Simulation summary

| compound | space group | case | method | remark | result | experimental value |
|---|---|---|---|---|---|---|
| B1 barium monotelluride | - | +1.2% axial strain in the [001] direction | GGA-PBE | - | lowest ω<sub>opt</sub>(Γ) (< 0 if imaginary) 79.51 cm⁻¹; average ε<sub>∞</sub> 5.947; long-wavelength refractive index n<sub>∞</sub> averaged over polarisation directions 2.439 | unstrained BaTe (Fm-3m): refractive index = 2.379 (at 656 nm); unstrained BaTe (rock-salt, Fm-3m): electronic permittivity = 5.66 |
| orthorhombic CoLa<sub>4</sub>NaO<sub>8</sub> | Cmmm, No. 65 | - | PBE+U | - | maximum site-projected spin moment 1.830 μB | - |
| L12 Co<sub>3</sub>Pd | - | - | GGA-PBE | - | ΔE<sub>f</sub> 0.07 eV per atom | - |
| tetragonal TiRuSr<sub>2</sub>O<sub>6</sub> | P4/mmm, No. 123 | +0.8% (001) biaxial strain | GGA-PBE | doubtful | maximum site-projected spin moment 0.490 μB | - |
| rhombohedral cadmium dichloride | R-3m, No. 166 | +2% (0001) biaxial strain | revPBE+D3(BJ) | doubtful | hole effective mass (harmonic mean over directions) 1.276 m_0 | - |
| tetragonal Pt<sub>6</sub>FeMn | P4/mmm, No. 123 | - | LDA | - | average volume per atom 14.1 Å³ per atom | - |
| rhombohedral Cd<sub>4</sub>SeTe<sub>3</sub> | R3m, No. 160 | +3% (10-10) biaxial strain | PET-OMat-S (machine-learned potential) | - | average volume per atom 35.8 Å³ per atom | - |
| orthorhombic CdCoB<sub>2</sub> | Amm2, No. 38 | under 7.5 GPa | LDA | - | calculated band-gap energy 0.00 eV | - |
| Hg5Se4Te | I-4m2 | -2% uniaxial strain along [001] | GGA-PBEsol | - | average volume per atom 30.0 Å³ per atom | - |
| hexagonal SnMoTe<sub>4</sub> | P-6m2, No. 187 | - | rev-vdW-DF2 | - | electronic density of states near the Fermi level (within about 0.2 eV) 0.397 states/eV per atom | - |
| Al4PAs2Sb | Pmm2 | -1% uniaxial strain along [001] | HSE06@PBE | - | calculated band-gap energy 1.61 eV | - |
| rhombohedral NbCr<sub>3</sub>Li<sub>2</sub>O<sub>8</sub> | R-3m, No. 166 | - | GGA-PBE | not the ground state | hole effective mass (harmonic mean over directions) 2.244 m_0; maximum site-projected spin moment 2.795 μB | - |
| Hf2SnSiO8 | P-1 | - | GGA-PBE | - | calculated minimum direct energy gap 2.939 eV | - |
| HfSiSe4 | P-4m2 | - | GGA-PBE | - | average volume per atom 23.4 Å³ per atom | - |
| monoclinic CSi<sub>3</sub>O<sub>8</sub> | C2/m, No. 12 | - | MACE-MPA-0 (machine-learned potential) | without LO-TO splitting | highest-frequency Γ mode without LO–TO splitting 1002 cm⁻¹ | - |
| h-boron nitride | - | +1.5% (0001) biaxial strain | r2SCAN+rVV10 | - | energy difference ΔE with respect to the unstrained lattice 12.99 meV/atom; average in-plane stress (tensile positive) 15.74 GPa | - |